Simulation summary

Within r2SCAN meta-GGA, Mg on Ge's site in GeSi3 (P-4m2) (an ordered alloy) (remark: may be far off, from a poor partition) is found to have a net atomic charge of Mg from Bader analysis, defect charge state -1 of 1.51 e and a net atomic charge of Mg from Bader analysis, defect charge state -2 of 1.53 e.
A top Mg atom (originally bonded to 5 O) carrying 2 CH3COO (the surface has 2 H on its O atoms) on bare MgO(100) (1.41 nm² cell) was studied in r²SCAN+rVV10 (remark: a state may be metastable), where its Bader charge of the Mg atom equals 1.75 e, its total Bader charge on the ligands equals -1.78 e, its Mg atom outward displacement equals 1.07 Å, its shortest magnesium–surface bond length equals 1.98 Å and its N_b(Mg–surface), remaining equals 2.
Within r²SCAN+rVV10, the reaction Mg (adatom) + Ga (top layer) → Mg (top layer) + Ga (adatom) (incorporation of an adatom) on clean GaN(10-10) (1.32 nm² cell) is found to have a Bader charge of the Mg atom (as an adatom) of 1.16 e and a Bader charge of the Mg atom (in the top layer) of 1.70 e.
Mg in an interstitial position in α-AlF3 (R-3c) was studied in r2SCAN meta-GGA (remark: the guest may have taken a host atom's site), where its net atomic charge of Mg from Bader analysis, defect charge state 0 equals 1.80 e.
Mg in an interstitial position in rutile GeO2 (P4_2/mnm) was studied in r2SCAN meta-GGA, where its net atomic charge of Mg from Bader analysis, defect charge state +2 equals 1.73 e.
A Mg dopant on a Ti site in tetragonal PbTiO3 was studied in r2SCAN meta-GGA, where its net atomic charge of Mg from Bader analysis, defect charge state -2 equals 1.75 e.
Within r²SCAN+rVV10, a Mg dopant on a Ge site in alpha-GeTe (R3m) is found to have a net atomic charge of Mg from Bader analysis, defect charge state 0 of 1.60 e.
Mg in an interstitial position in 2H-WSe2 was studied in r²SCAN+rVV10, where its net atomic charge of Mg from Bader analysis, defect charge state +2 equals 1.67 e, its net atomic charge of Mg from Bader analysis, defect charge state +1 equals 1.62 e and its net atomic charge of Mg from Bader analysis, defect charge state 0 equals 1.58 e.